Ba3Mg4Zn4 (I-43m) was studied in r²SCAN, where its magnitude of the Mg quadrupole coupling constant equals 2.16 MHz, its position of the highest-frequency peak in the magnesium NQR spectrum equals 0.649 MHz, its principal EFG component V_zz at the Zn site equals -3.59 ×10²¹ V/m², its Zn quadrupolar asymmetry parameter η_Q equals 0.00, its magnitude of the Zn quadrupole coupling constant equals 10.6 MHz and its position of the highest-frequency peak in the zinc NQR spectrum equals 3.18 MHz. MgMnF4 (C2/c) was studied in r²SCAN+U, where its magnitude of the Mn quadrupole coupling constant equals 24.9 MHz and its position of the highest-frequency peak in the manganese NQR spectrum equals 7.34 MHz. Within r²SCAN, TiPdZn6 (P4/mmm) is found to have a magnitude of the Pd quadrupole coupling constant of 32.5 MHz and a position of the highest-frequency peak in the palladium NQR spectrum of 9.75 MHz. Within r²SCAN, CoRuSi (P4/nmm) is found to have a magnitude of the Ru quadrupole coupling constant of 106 MHz, a position of the highest-frequency peak in the ruthenium NQR spectrum of 31.8 MHz, a principal EFG component V_zz at the Si site of -1.68 ×10²¹ V/m² and a Si quadrupolar asymmetry parameter η_Q of 0.00. Within r²SCAN, K4(O2)6Cl (Im-3) is found to have a magnitude of the Cl quadrupole coupling constant of 0.018 MHz, a position of the highest-frequency peak in the chlorine NQR spectrum of 0.009 MHz, a principal EFG component V_zz at the O site of 18.4 ×10²¹ V/m², an O quadrupolar asymmetry parameter η_Q of 0.80, a magnitude of the O quadrupole coupling constant of 11.4 MHz and a position of the highest-frequency peak in the oxygen NQR spectrum of 3.11 MHz. SrPd2Ag2Al (Cmmm) was studied in r²SCAN, where its magnitude of the Pd quadrupole coupling constant equals 130 MHz, its position of the highest-frequency peak in the palladium NQR spectrum equals 35.8 MHz, its principal EFG component V_zz at the Ag site equals -11.0 ×10²¹ V/m², its Ag quadrupolar asymmetry parameter η_Q equals 0.05, its principal EFG component V_zz at the Al site equals -2.28 ×10²¹ V/m² and its Al quadrupolar asymmetry parameter η_Q equals 0.95. Within r²SCAN+rVV10, C18H12N2S2 (C2) is found to have a magnitude of the S quadrupole coupling constant of 33.7 MHz and a position of the highest-frequency peak in the sulfur NQR spectrum of 17.4 MHz. melilite-type Pr2Be2GeO7 was studied in r²SCAN, where its magnitude of the Ge quadrupole coupling constant equals 10.3 MHz and its position of the highest-frequency peak in the germanium NQR spectrum equals 1.72 MHz.